## high-pressure orthorhombic FeP4
r2SCAN+rVV10 results
density: 4.27 g/cm³
energy above competing phases: 23 meV/atom
cohesive energy: 4.18 eV/atom
measured: density 4.22 g/cm³ (orthorhombic high-pressure (p), 298 K, X-ray density)

## stannite CuZn2GaSe4 (I-42m)
Meep, on r2SCAN with the gap of HSE06 results
wire-grid extinction ratio at 193 nm: 33.6 dB
wire-grid transmittance at 193 nm: 21 %

## monoclinic Ni3Ca2O8 (C2/m)
r²SCAN results
remark: without LO-TO splitting
highest zone-center phonon frequency: 681 cm-1

## monoclinic Zn2GeSiN4 (P2_1)
r2SCAN's bands fitted to HSE06's (with spin-orbit coupling) results
band gap of the bands used, in HSE06 with spin-orbit coupling: 4.13 eV

## monoclinic Bi3La4Se (P2/c)
r2SCAN, from the optical spectrum results
plasma energy of the free electrons: 2.91 eV

## tetragonal AlCu2BSe4 (I-4)
r2SCANh, of the electrons alone, at long wavelengths results
birefringence: 0.015
refractive index: 2.675

## tetragonal ZnCa2N2 (I4/mmm)
r²SCAN results
Debye mean of the sound speeds: 4.04 km/s
highest sound speed in any direction: 8.17 km/s
lowest sound speed in any direction: 2.87 km/s
acoustic impedance of a polycrystal: 23.6 MRayl
least lattice thermal conductivity at 300 K by Cahill's model: 1.04 W/(m K)

## monoclinic Pt3RhSb8 (P2/m)
r²SCAN results
phonon-limited resistivity at 300 K: 25.1 μΩ cm

## trigonal ZnMgCaAs2 (P3m1), (10-11) face
r2SCAN+rVV10 results
surface energy: 0.67 J/m2

## orthorhombic ordered Sn0.875Ge0.125O2 (Immm), temperature: 300
PBEsol results
lattice thermal conductivity in its best direction at 300 K by the Boltzmann equation in PBEsol: 24.90 W/(m K)
mean lattice thermal conductivity with one isotope of each element at 300 K by the Boltzmann equation in PBEsol: 22.91 W/(m K)
share of the heat-carrying phonons' scattering that is by four-phonon collisions at 300 K by the Boltzmann equation in PBEsol: 4.9 %
free path beyond which half of the heat is carried at 300 K by the Boltzmann equation in PBEsol: 64.4 nm
lattice thermal conductivity along a at 300 K by the Boltzmann equation in PBEsol: 21.31 W/(m K)
lattice thermal conductivity along b at 300 K by the Boltzmann equation in PBEsol: 20.16 W/(m K)

## triclinic V2CuO6 (P-1), (10-1) face
r2SCAN+U results
ionization energy: 7.40 eV

## tetragonal ordered Cd0.2Zn0.8O (I-4m2)
HSE06 results
volume: 12.7 Å³/atom

## orthorhombic Sc2MgO4 (Cmce), (100) face
r²SCAN results
ionization energy: 6.74 eV

## tetragonal Ni2Gd5Sb (I4/mcm)
r2SCAN+rVV10 results
formation energy: -0.52 eV/atom

## tetragonal Ti2SiAsTe2 (P-4m2)
Meep, on r2SCAN+rVV10 results
contrast of the mask's dense lines: 94.0 %
mask's difference in best focus between two pitches: 7.9 nm

## VSe (P63/mmc)
HSE06 results
calculated band gap: 2.69 eV